Calculated properties

Q: What does optB88-vdW give for W5TaAl2 in P-4m2?
A: The D(E) averaged from about 0.2 eV below to about 0.2 eV above E_F is 0.319 states/eV per atom.

Q: What does DFT-r2SCAN give for BaWF6 in Fm-3m (remark: doubtful: the average over energy may be far from the value at the Fermi level itself, and can even change the other way)?
A: The D(E) averaged from about 0.2 eV below to about 0.2 eV above E_F is 1.965 states/eV per atom.

Q: What does DFT-r2SCAN give for Ba2ZrTaO6 in Fm-3m?
A: The D(E) averaged from about 0.2 eV below to about 0.2 eV above E_F is 0.198 states/eV per atom.

Task: estimate the DFT (LDA) result for HfPt2Ag in P4/mmm.
Answer: D(E) averaged from about 0.2 eV below to about 0.2 eV above E_F 0.269 states/eV per atom and Fermi velocity averaged over the Fermi surface 7.419 10⁵ m/s

Task: estimate the DFT-r2SCAN result for NiCu3Al4 in P4/mmm.
Answer: D(E) averaged from about 0.2 eV below to about 0.2 eV above E_F 0.217 states/eV per atom

Task: estimate the DFT-HSE06 result for rock-salt InAs in Fm-3m (-2% biaxial strain in the (001) plane).
Answer: D(E) averaged from about 0.2 eV below to about 0.2 eV above E_F 0.470 states/eV per atom, Fermi velocity averaged over the Fermi surface 8.867 10⁵ m/s, E_strain 9.750 meV atom⁻¹ and average in-plane stress (σ_xx + σ_yy)/2 (tensile > 0) -3.435 GPa

Q: What does optB88-vdW give for Ti3MgC in Pm-3m (lattice fixed to that of Ti3AlC)?
A: The D(E) averaged from about 0.2 eV below to about 0.2 eV above E_F is 0.578 states/eV per atom.

Q: What does DFT-HSE06 give for TaW4 in R-3m (biaxial ε_∥ = -1%, (11-20) plane)?
A: The D(E) averaged from about 0.2 eV below to about 0.2 eV above E_F is 0.305 states/eV per atom, the E_strain is 4.722 meV atom⁻¹ and the average in-plane stress (σ_xx + σ_yy)/2 (tensile > 0) is -4.931 GPa.

Q: What does vdW-DF-cx give for LaGaAl in P63/mmc?
A: The D(E) averaged from about 0.2 eV below to about 0.2 eV above E_F is 0.624 states/eV per atom.

Task: estimate the WC result for VTi2SiC4 in P3m1 (lattice fixed to that of TaTi2SiC4).
Answer: D(E) averaged from about 0.2 eV below to about 0.2 eV above E_F 0.368 states/eV per atom

Q: What does optB88-vdW give for BaInZn2Ge in Imm2?
A: The D(E) averaged from about 0.2 eV below to about 0.2 eV above E_F is 0.260 states/eV per atom.

Q: What does LDA (VWN) give for Ti2CN in Pnnm (lattice fixed to that of Zr2CN)?
A: The D(E) averaged from about 0.2 eV below to about 0.2 eV above E_F is 0.439 states/eV per atom.

Task: estimate the AM05 result for Ni3Sn-type La3Al.
Answer: D(E) averaged from about 0.2 eV below to about 0.2 eV above E_F 1.139 states/eV per atom

Task: estimate the DFT-HSE06 result for Ni2CuIn in I4/mmm.
Answer: D(E) averaged from about 0.2 eV below to about 0.2 eV above E_F 0.240 states/eV per atom and Fermi velocity averaged over the Fermi surface 9.933 10⁵ m/s

Task: estimate the DFT (LDA) result for LuCoC2 in Amm2 (+0.75% shear strain between [001] and [010]).
Answer: D(E) averaged from about 0.2 eV below to about 0.2 eV above E_F 0.397 states/eV per atom

Task: estimate the WC result for BaMg2Si2 in I4/mmm.
Answer: D(E) averaged from about 0.2 eV below to about 0.2 eV above E_F 0.303 states/eV per atom